Compound & Symmetry & Functional & Electrons per atom (filled shells, Cu 3d) & Band centre from the Fermi level (filled shells, Cu 3d) [eV] & Electrons per atom (filled shells, Ge 4s) & Band centre from the Fermi level (filled shells, Ge 4s) [eV] & Electrons per atom (filled shells, Ge 4p) & Band centre from the Fermi level (filled shells, Ge 4p) [eV] \\
\hline
CuNi3La2Ge4 & P-4m2 & r2SCAN & 9.7 & -3.33 & 1.4 & -8.80 & 3.0 & -3.09 \\